C13H11ClO4 (space group P-1) | r2SCAN+rVV10 | electron effective mass: 3.40 electron masses